First-principles data

| formula | case | method | remark | harmonic wavenumber (intensity-weighted mean) [cm-1] | harmonic wavenumber with D in place of H [cm-1] |
|---|---|---|---|---|---|
| α-cristobalite SiO2(101) with 4.9 single silanols per nm² | band of the rock of CH3 bonded to Si (the highest in wavenumber of 3 such; 3 modes per cell) at the reacting site before the step O-SiMe3* + ZrCp(NMe2)3 → O-Zr(C5H5)(NMe2)2* + SiMe3(NMe2) (earlier: SiMe3(NMe2) binds at O-H and loses NMe2 as HNMe2), 1.6 nm² cell | r²SCAN+rVV10 | such values missed their lab check in r2SCAN+rVV10 | 858 | 751 |